Computed values

A niobium dopant on a carbon site in 3C-SiC (F-43m) (1E20 defects/cm3 of charge +3, Nb shifted off its lattice site (interstitial-like, adjacent vacancy), no phonon scattering by carriers, single-mode RTA, 300 K) was studied in r2SCAN + T-matrix and Boltzmann transport (remark: this method missed its lab check on dopants that give free carriers; the defect's scattering is probably a little low; may not be converged in the phonon mesh), where its phonon frequency at 50% cumulative lattice thermal conductivity equals 1.8 THz and its MFP below which phonons contribute 50% of the lattice thermal conductivity equals 3500 nm.

Within HSE06 (partly with r2SCAN force constants) + T-matrix and Boltzmann transport, Ge on In's site in ZnInGaO4 (R3m) (ordered model, charge +1, no free-carrier scattering, 1e20 defects/cm³, 300 K, relaxation-time approximation) (remark: the same calculation in r2SCAN missed its lab check on dopants that give free carriers; the defect's scattering is probably a little low; the real, disordered material conducts heat much less well) is found to have a phonon frequency at 50% cumulative lattice thermal conductivity of 1.7 THz and a MFP below which phonons contribute 50% of the lattice thermal conductivity of 190 nm.